Simulation summary

Calculations on a neutral S vacancy in Sc2InS4 (space group I41/amd) (28-atom cell, from the pure elements) with LDA (remark: doubtful: it includes the strain energy of another functional's geometry) yield a formation energy of 2.87 eV.

Calculations on a neutral Pd-site vacancy (site 4 of 5) in Pd14ScV (space group P4/mmm, no. 123) (32-atom cell, from the pure elements) with r²SCAN+rVV10 (remark: doubtful: it includes the strain energy of another functional's geometry) yield a formation energy of 1.64 eV.